First-principles data

[r2SCAN] W self-diffusion along the Σ9 (114)[1-10] symmetric tilt grain boundary in bcc W (remark: this method missed its lab check): W vacancy migration energy along [1-10] = 1.88 eV, W vacancy migration energy along [22-1] = 1.88 eV, self-interstitial migration barrier along [1-10] (W) = 0.61 eV, self-interstitial migration barrier along [22-1] (W) = 1.32 eV